DFT results

Within r2SCAN, ErNi2Ge2 (I4/mmm) is found to have an unscreened Drude plasma energy of 5.04 eV, a lowest of the three principal unscreened plasma energies of 4.52 eV, a localised surface plasmon Q factor (−ε$_{1}$/ε$_{2}$) for 633 nm light of 0.06, a solar absorptance of an opaque sample of 44 %, a luminous transmittance T$_{lum}$ for a 10 nm thin film of 41 % and an average interband contribution to Im(ε) in the 800–2500 nm range of 24.
Mg$_{14}$ZrCu (Amm2) was studied in r2SCAN, where its unscreened Drude plasma energy equals 3.67 eV, its lowest of the three principal unscreened plasma energies equals 2.85 eV, its energy of the lowest-lying plasmon equals 11.46 eV, its localised surface plasmon Q factor (−ε$_{1}$/ε$_{2}$) for 633 nm light equals 1.3, its solar absorptance of an opaque sample equals 21 % and its luminous transmittance T$_{lum}$ for a 10 nm thin film equals 20 %.
CoNi$_{2}$IrAl$_{4}$ (R$\bar{3}$m) was studied in r2SCAN, where its unscreened Drude plasma energy equals 5.00 eV, its lowest of the three principal unscreened plasma energies equals 4.74 eV, its energy of the lowest-lying plasmon equals 20.32 eV, its localised surface plasmon Q factor (−ε$_{1}$/ε$_{2}$) for 633 nm light equals 0.22, its solar absorptance of an opaque sample equals 42 % and its luminous transmittance T$_{lum}$ for a 10 nm thin film equals 37 %.
AgInGa (F$\bar{4}$3m) was studied in r2SCAN, where its unscreened Drude plasma energy equals 8.21 eV, its energy of the lowest-lying plasmon equals 10.85 eV, its localised surface plasmon Q factor (−ε$_{1}$/ε$_{2}$) for 633 nm light equals 1.2, its solar absorptance of an opaque sample equals 19 %, its luminous transmittance T$_{lum}$ for a 10 nm thin film equals 14 % and its average interband contribution to Im(ε) in the 800–2500 nm range equals 25.
Within r2SCAN, NbMnPt6 (P4/mmm) is found to have an unscreened Drude plasma energy of 3.53 eV, a lowest of the three principal unscreened plasma energies of 3.30 eV, a solar absorptance of an opaque sample of 38 %, a luminous transmittance T$_{lum}$ for a 10 nm thin film of 10 %, a hyperbolic bandwidth of 0.00 eV and an average interband contribution to Im(ε) in the 800–2500 nm range of 40.
PdPtAuZn (F-43m) was studied in r2SCAN, where its unscreened Drude plasma energy equals 5.89 eV, its localised surface plasmon Q factor (−ε$_{1}$/ε$_{2}$) for 633 nm light equals 0.30, its solar absorptance of an opaque sample equals 36 %, its luminous transmittance T$_{lum}$ for a 10 nm thin film equals 26 % and its average interband contribution to Im(ε) in the 800–2500 nm range equals 29.
Sc$_{4}$Rh$_{2}$CuIn (R$\bar{3}$m) was studied in r2SCAN, where its unscreened Drude plasma energy equals 4.16 eV, its lowest of the three principal unscreened plasma energies equals 4.06 eV, its energy of the lowest-lying plasmon equals 13.01 eV, its localised surface plasmon Q factor (−ε$_{1}$/ε$_{2}$) for 633 nm light equals 0.06, its solar absorptance of an opaque sample equals 43 % and its luminous transmittance T$_{lum}$ for a 10 nm thin film equals 49 %.
Within r2SCAN, MgAg$_{2}$Ga (Fm$\bar{3}$m) is found to have an unscreened Drude plasma energy of 7.66 eV, an energy of the lowest-lying plasmon of 10.10 eV, a solar absorptance of an opaque sample of 30 %, a luminous transmittance T$_{lum}$ for a 10 nm thin film of 15 % and an average interband contribution to Im(ε) in the 800–2500 nm range of 9.0.